Simulation summary

Compound & Symmetry & Functional & Result \\
\hline
CrSbF$_{10}$ & P2$_{1}$/c & HSE06 & calculated least direct gap 3.13 eV; calculated band gap with spin-orbit coupling 3.13 eV \\
YTaSn & P4/nmm & r2SCAN & field gradient Vzz (Sn) -1.06 ×10²¹ V/m²; field gradient's asymmetry (Sn) 0.00 \\
SrNi2As2 & I4/mmm & r2SCAN & bulk modulus 66 GPa \\
Tl$_{2}$Cu$_{3}$(AsF$_{6}$)F$_{6}$ & R$\bar{3}$m & r²SCAN+U+rVV10 & states at the Fermi level per eV per atom of its element (Tl 6s) 0.009; states at the Fermi level per eV per atom of its element (Tl 6p) 0.050; states at the Fermi level per eV per atom of its element (Cu 3d) 1.79; states at the Fermi level per eV per atom of its element (As 4s) 0.006; states at the Fermi level per eV per atom of its element (As 4p) 0.002; states at the Fermi level per eV per atom of its element (F 2p) 0.077 \\